DFT results

DFT-r2SCAN gives Au1 In1 Rh2 in Fm-3m an absorption of a small sphere in water (400 to 700 nm) of 18 μm²/μm³ and an absorption of a small sphere in water (700 to 1350 nm) of 5.3 μm²/μm³.
DFT-r2SCAN predicts that Al2 La1 Zn9 in I4_1/amd has an absorption of a small sphere in water (400 to 700 nm) of 8.7 μm²/μm³ and an absorption of a small sphere in water (700 to 1350 nm) of 2.7 μm²/μm³.
DFT-r2SCAN gives As2 Cu1 Sr1 in Cmcm an absorption of a small sphere in water (400 to 700 nm) of 22 μm²/μm³ and an absorption of a small sphere in water (700 to 1350 nm) of 5.8 μm²/μm³.
DFT-r2SCAN predicts that Pd7 Pt2 Sr3 in R-3m has an absorption of a small sphere in water (400 to 700 nm) of 18 μm²/μm³ and an absorption of a small sphere in water (700 to 1350 nm) of 5.1 μm²/μm³.
DFT-r2SCAN gives Hf5 In1 Rh6 in Immm an absorption of a small sphere in water (400 to 700 nm) of 15 μm²/μm³ and an absorption of a small sphere in water (700 to 1350 nm) of 7.0 μm²/μm³.
DFT-r2SCAN gives Ag2 Au4 La1 Mg1 in R-3m an absorption of a small sphere in water (400 to 700 nm) of 22 μm²/μm³ and an absorption of a small sphere in water (700 to 1350 nm) of 4.0 μm²/μm³.
DFT-r2SCAN gives Dy1 Li3 Sb2 in P-3m1 an absorption of a small sphere in water (400 to 700 nm) of 10 μm²/μm³ and an absorption of a small sphere in water (700 to 1350 nm) of 1.5 μm²/μm³.
DFT-r2SCAN gives Eu2O2S in P-3m1 an absorption of a small sphere in water (400 to 700 nm) of 4.9 μm²/μm³ and an absorption of a small sphere in water (700 to 1350 nm) of 9.4 μm²/μm³.
DFT-r2SCAN predicts that Ga4 Ir2 Mn1 in R-3m has an absorption of a small sphere in water (400 to 700 nm) of 19 μm²/μm³ and an absorption of a small sphere in water (700 to 1350 nm) of 5.0 μm²/μm³.
DFT-r2SCAN predicts that Gd1 Ge1 Sn1 in Cmcm has an absorption of a small sphere in water (400 to 700 nm) of 16 μm²/μm³ and an absorption of a small sphere in water (700 to 1350 nm) of 5.9 μm²/μm³.
DFT-r2SCAN predicts that Ag1 Ga1 Mg1 in P-6m2 has an absorption of a small sphere in water (400 to 700 nm) of 8.5 μm²/μm³ and an absorption of a small sphere in water (700 to 1350 nm) of 4.4 μm²/μm³.
DFT-r2SCAN gives Sr8Pd3Pt2 in Cmmm an absorption of a small sphere in water (400 to 700 nm) of 38 μm²/μm³ and an absorption of a small sphere in water (700 to 1350 nm) of 6.0 μm²/μm³.
DFT-r2SCAN predicts that CuInSn in C2/m has an absorption of a small sphere in water (400 to 700 nm) of 8.4 μm²/μm³ and an absorption of a small sphere in water (700 to 1350 nm) of 1.8 μm²/μm³.
DFT-r2SCAN predicts that Ag1 Ga7 in Fm-3m has an absorption of a small sphere in water (400 to 700 nm) of 2.6 μm²/μm³ and an absorption of a small sphere in water (700 to 1350 nm) of 0.82 μm²/μm³.
DFT-r2SCAN predicts that L12 Pd3Ag has an absorption of a small sphere in water (400 to 700 nm) of 19 μm²/μm³ and an absorption of a small sphere in water (700 to 1350 nm) of 4.3 μm²/μm³.
DFT-r2SCAN predicts that B3 Ir1 in P6_3/mmc has an absorption of a small sphere in water (400 to 700 nm) of 19 μm²/μm³ and an absorption of a small sphere in water (700 to 1350 nm) of 9.7 μm²/μm³.